Calculated properties

crystal  symmetry  case  theory  remark  result
HfZrMoPt  #99  -  DFT-HSE06  -  mean atomic volume 18.2 Å³ per atom
MgAl2ZrO6  #164  -  DFT-r2SCAN  doubtful  me* 5.21 m0
VS (vanadium(II) sulfide)  #62  ε_biax = -1% in the (001) plane  CHGNet 0.3.0 (machine-learned potential)  -  E(ε) − E(0) 1.928 meV atom⁻¹; average in-plane stress (σxx + σyy)/2 (tensile > 0) -2.379 GPa
WNi3In2  #123  -  DFT-PBEsol  without LO-TO splitting  maximum zone-center phonon frequency (no LO-TO splitting) 224 cm⁻¹
Zr2VCr  #166  -  DFT (LDA)  -  density of states within about 0.4 eV of the Fermi energy 1.534 states/eV per atom; spin polarisation near the Fermi level -21.27 %; largest local spin magnetic moment μ_spin 1.597 μ_B
MgAg2SbS4  #121  -  DFT-HSE06  -  density of states within about 0.2 eV of the Fermi energy 0.335 states/eV per atom
manganese aluminium boride MAB phase  -  ε_biax = +3% in the (001) plane  MACE-MPA-0 (machine-learned potential)  without LO-TO splitting  maximum zone-center phonon frequency (no LO-TO splitting) 738 cm⁻¹
In3Ga2AlP6  P-4m2  -  DFT-r2SCAN  without LO-TO splitting  maximum zone-center phonon frequency (no LO-TO splitting) 436 cm⁻¹
Sr2CuGa3  #187  -  DFT-PBEsol  -  (ρλ)_ab 11.43 10⁻¹⁶ Ω m²; product of resistivity and electron mean free path along the c direction 13.67 10⁻¹⁶ Ω m²; VRH Poisson's ratio 0.274; polycrystalline P-wave velocity 3.881 km s⁻¹; transverse acoustic velocity vT in polycrystalline form 2.164 km s⁻¹; Debye characteristic temperature from elastic data 249.1 K
TaNb3C3  #160  -  DFT-HSE06  -  theoretical band gap 0.00 eV
Hf2Al  P63/mmc  -  rev-vdW-DF2  -  softest optical mode frequency at q = 0 (negative if unstable) 76.15 cm⁻¹
CsCl-type ruthenium monosilicide  #221  uniaxial strain ε = -1.2% along [111]  DFT-r2SCAN  -  density of states within about 0.2 eV of the Fermi energy 0.097 states/eV per atom; E(ε) − E(0) 1.339 meV atom⁻¹; σ_uniaxial (tensile > 0) -3.002 GPa
Sc2NbVO7  #8  -  PBEsol+SOC  -  largest local spin magnetic moment μ_spin 1.593 μ_B; maximum on-site orbital magnetic moment (absolute value) 0.044 μ_B
ordered In0.5Ga0.125Al0.375P  #115  -  PET-OMat-S (machine-learned potential)  -  bulk modulus B 70 GPa
TiV  Imma  -  DFT-PBEsol  doubtful: the cell's symmetry or starting geometry may have kept it from a lower structure  density of states within about 0.2 eV of the Fermi energy 1.518 states/eV per atom; Fermi velocity averaged over the Fermi surface 2.366 10⁵ m/s; intraband plasma frequency ωp (isotropic average) 4.471 eV; direction-averaged resistivity scaling figure of merit (ρ0λ) 6.881 10⁻¹⁶ Ω m²
RuCu3  #65  -  PET-MAD-S 1.6 (machine-learned potential)  -  mean atomic volume 12.2 Å³ per atom